First-principles data

DFT-r2SCAN predicts that CoPt2Cu4(100) surface (space group Immm, orthorhombic) (thickness t = 4.0 Å) has a net magnetic moment of 0.41 μB per atom.

DFT-r2SCAN predicts that Sc2FePt(110) surface (space group P4/mmm, tetragonal) (thickness t = 9.0 Å) has a net magnetic moment of 0.50 μB per atom.

DFT-PBEsol predicts that Ni4ZnO5(100) surface (space group C2/m, monoclinic) (thickness t = 12.8 Å) (remark: not the ground state; doubtful) has a net magnetic moment of 0.12 μB per atom.

DFT (LDA) gives Rb2NiCl5(100) surface (space group I4mm, tetragonal) (thickness t = 14.1 Å) a net magnetic moment of 0.12 μB per atom.